Calculations on interstitial H near the interface of Al2O3 on cation-terminated In0.5Ga0.5As(001) (0.4 Å into the amorphous Al2O3 from interface 1, the upper cation-terminated (001) face of In0.5Ga0.5As against Al2O3, bonded to 1 O at charge +1, bonded to 1 In at charge -1) with TASK (remark: one site in one model; one charge is only metastable; the H stays a proton, with its electrons on the stack's own atoms; a charge may be bound only by the small cell; the same calculation in HSE06 missed its lab check) yield a transition level above valence band of In0.5Ga0.5As (+1/0) of 1.33 eV.
With LAK ΔSCF on r2SCAN geometries, we obtain for an In atom (with a share of the trapped electrons; neighbours O at 2.11, 2.22 and 2.25 Å; nearest metal In at 2.92 Å; 2.64 Å from the defect) at interstitial H (charge -1; as a hydroxyl; nearest metals Ga at 2.3 Å, Ga at 2.5 Å, In at 2.6 Å, In at 3.1 Å and In at 3.2 Å) in a-In–Ga–Zn–O with cation ratio In:Ga:Zn = 3:2:1 (remark: not checked against measurements; a learned potential made the glass; metals trap two of the electrons, and in HSE06 such forms are almost never as stable as charge +1; includes a lasting rearrangement of the glass; without the cell's charged background, about 0.2 eV higher per unit of positive charge) a core-level In 3d binding-energy shift (relative to its element's mean in the defect-free film) of -0.24 eV.
Calculations on a Ga–O defect pair (Ga_Si–O_C) in 4H-SiC (P63mc) (lowest-energy configuration for each charge state) with DFT (r2SCAN) (remark: not checked against measurements) yield a relaxation volume (charge -1, Fermi level at the valence band top) of 6.7 Å³, a relaxation volume (charge -1, Fermi level at the conduction band bottom) of 6.4 Å³, a slope of the formation energy with tensile biaxial strain in the (001) plane (charge -1, Fermi level at the valence band top) of -113 meV/%, a slope of the formation energy with tensile strain under uniaxial stress along [100] (charge -1, Fermi level at the valence band top, minimum over orientations) of -137 meV/% and a slope of the formation energy with tensile strain under uniaxial stress along [100] (charge -1, Fermi level at the valence band top, maximum over orientations) of 37 meV/%.
Calculations on an O atom (bonded to 1 Ga and 3 Zn; 3.88 Å from the defect) at interstitial H (charge -1; as a hydroxyl; nearest metals Zn at 2.4 Å, Ga at 2.6 Å, Zn at 2.6 Å, Ga at 2.7 Å and Zn at 2.8 Å) in a-In–Ga–Zn–O with cation ratio In:Ga:Zn = 1:1:4 with LAK on r2SCAN geometries (remark: such values missed their lab check; a learned potential made the glass; the structure isn't a minimum in HSE06; it may ionize in a larger cell; metals trap two of the electrons, and in HSE06 such forms are almost never as stable as charge +1; includes a lasting rearrangement of the glass) yield a quadrupole coupling C_Q of ¹⁷O of -2.20 MHz.
With r2SCAN + T-matrix and Boltzmann transport, we obtain for P on the O site (P_O) in α-Ga2O3 (R-3c) (orientationally averaged, 1×10²⁰ cm⁻³ defects in the +5 charge state, P displaced on relaxation into an interstitial–vacancy-like pair, without phonon–carrier scattering) (remark: this method missed its lab check on dopants that give free carriers; the defect's scattering is probably a little low) a lattice thermal conductivity at 200 K of 14.2 W/(m K), a lattice thermal conductivity at 400 K of 8.15 W/(m K) and a lattice thermal conductivity at 600 K of 5.92 W/(m K).
Calculations on SiH3SiHSiH3 adsorbed on Si-terminated Mo3Si(110) precovered with 3.7 N(CH3)2 per nm² (1.35 nm² cell) with rev-vdW-DF2 (remark: the layer rearranges into a higher form than its reference, and a lower one may exist; an adsorbate has partly split; the search may have missed a lower arrangement of the layer) yield a shortest bond from adsorbate Si to surface Mo of 2.51 Å, a shortest bond from adsorbate Si to surface Si of 2.30 Å, a shortest bond from adsorbate H to surface Mo of 1.83 Å, a longest Si-H bond length within the adsorbate of 1.68 Å and a longest Si-Si bond length within the adsorbate of 2.73 Å.
With DFT (PBEsol), we obtain for rock-salt GaN co-doped with 12.5 at.% Be and 12.5 at.% Sn (cation basis) (no applied stress, one SQS realization with cell contents Ga36Be6Sn6N48) (remark: the same calculation in r2SCAN+rVV10 missed its lab check) an energy relative to the wurtzite phase of 726.6 meV per formula unit.
With PBEsol on HSE06 geometries, we obtain for Ta on the Ga site (Ta_Ga) in wurtzite GaN (P63mc) (charge +1, spin 1/2, about Cs symmetry, nucleus: Ga with 4 N at 1.94 to 1.98 Å, 3.28 Å from the atom with the most spin, mean of 2 alike) (remark: rough, as it's sensitive to the k-mesh; the isotropic part lacks core polarization) an isotropic ⁶⁹Ga hyperfine coupling a of 80.8 MHz and an axial ⁶⁹Ga hyperfine coupling b (A∥ = a + 2b) of 2.00 MHz.